Computed values

## MgZnTiSnO6 (R3)
HSE06 results
remark: doubtful: it includes the strain energy of another functional's geometry
ΔH_mix relative to Zn2TiSnO6 (R3) and Mg2TiSnO6 (R3): -8.145 meV/atom